Calculations on MoO2Br2 adsorbed on amorphous SiO$_{2}$ surface bearing 4.1 OH groups per nm² (lateral cell area 1.45 nm², under 10 Pa of gas) with transition-state theory on rev-vdW-DF2//r2SCAN+rVV10 (remark: not checked against measurements; one patch of a glass that a learned potential made; the slab has a lower form) yield a log10 of the fractional coverage of physisorbed or chemisorbed intact molecules in equilibrium with the gas at 250 °C, not counting reactions of -6.8.

With transition-state theory on optB88-vdW//r2SCAN+rVV10, we obtain for tetrakis(dimethylamido)molybdenum adsorbed on a full inhibitor layer of acetylacetone (enol) (bound by Hacac → C5H7O2* + ½ H2; 2.7 per nm²) on W(110) (clean surface) (lateral cell area 1.48 nm², under 10 Pa of gas) (remark: not checked against measurements; with estimated vibrations) a log10 of the fractional coverage of physisorbed or chemisorbed intact molecules in equilibrium with the gas at 250 °C, not counting reactions of -7.0.

With transition-state theory on optB88-vdW//r2SCAN+rVV10, we obtain for HfCl4 adsorbed on a full inhibitor layer of HCOOH (bound by HCOOH + NH2* → CHO2* + NH3; 4.3 per nm²), less one molecule per cell, on non-crystalline Si$_{3}$N$_{4}$ with 4.3 surface NH$_{2}$ and 4.3 surface NH per square nanometer (lateral cell area 1.16 nm², under 10 Pa of gas) (remark: not checked against measurements; one patch of a glass that a learned potential made; the slab has a lower form; with estimated vibrations) a log10 of the fractional coverage of physisorbed or chemisorbed intact molecules in equilibrium with the gas at 250 °C, not counting reactions of 0.0.

Calculations on methoxo(methyl)bis(methylcyclopentadienyl)hafnium adsorbed on a full inhibitor layer of (dimethylamino)trimethylsilane (bound by SiMe3(NMe2) → SiC5H14N* + ½ H2; 1.9 per nm²) on bare Ru(0001) (1.57 nm² cell, gas at 10 Pa) with transition-state theory on r2SCAN+rVV10 (remark: not checked against measurements; with estimated vibrations) yield a log10 of the fractional coverage of physisorbed or chemisorbed intact molecules in equilibrium with the gas at 250 °C, not counting reactions of -9.2.